Simulation summary

[hybrid DFT (HSE06)] monoclinic La2MgGeO6 (space group Cc): calculated electronic band gap = 5.33 eV
[hybrid DFT (HSE06)] cubic Sr2RuH6 (space group Fm-3m): calculated electronic band gap = 3.64 eV
[r2SCAN+rVV10] orthorhombic Ag2SiO3 (space group Cmc21): calculated electronic band gap = 0.66 eV
[hybrid DFT (HSE06)] triclinic AgHf2O3(BO3) (space group P-1): calculated electronic band gap = 3.91 eV
[DFT-PBEsol] CoPtSn2 (space group P-3m1): calculated electronic band gap = 0.00 eV
[r2SCAN+rVV10] tetragonal BiGaTiS5 (space group P4mm): calculated electronic band gap = 0.00 eV
[DFT (r2SCAN)] AgCu2SbS4 (space group I-42m): calculated electronic band gap = 0.00 eV
[hybrid DFT (HSE06)] orthorhombic CrSeBr (space group Pmmn): calculated electronic band gap = 1.06 eV